crystal, system, functional, distance between S and its nearest neighbor Si in the +1 charge state [Å], S dopant offset from the lattice site at q = +1 [Å], distance between S and its nearest neighbor Si in the -1 charge state [Å], S dopant offset from the lattice site at q = -1 [Å], distance between S and its nearest neighbor Si in the -3 charge state [Å], S dopant offset from the lattice site at q = -3 [Å]
α-Si3N4, "S_N defect, Wyckoff 6c, CN = 3 (Si), d_avg = 1.73 Å", DD-RSH-CAM, 2.09, 0.48, 2.07, 0.36, 2.22, 1.93